* high-temperature La₂O₆W, (1 0 0) slab, 11.0 Å thick: DFT (PBEsol) theoretical band gap 2.79 eV
* Ti2In2N (R-3m): vdW-DF2 theoretical band gap 0.00 eV
* InMg₅ (No. 38): hybrid DFT (HSE06) theoretical band gap 0.00 eV
* AuGaS₂ (No. 166), (11-20) slab, 5.4 Å thick: DFT (r2SCAN) (remark: doubtful: the cell's symmetry or starting geometry may have kept it from a lower structure) theoretical band gap 1.58 eV
* MoN₂Ti₃ (No. 12): r2SCAN+SOC theoretical band gap 0.00 eV
* SrRu2SiP (I4mm): HSEsol theoretical band gap 0.00 eV
* K2Ag2TiS4 (P1): DFT (r2SCAN) theoretical band gap 0.45 eV
* Hg₄MgTe₅ (No. 160), (0 1 0) slab, 4.6 Å thick: HISS theoretical band gap 2.43 eV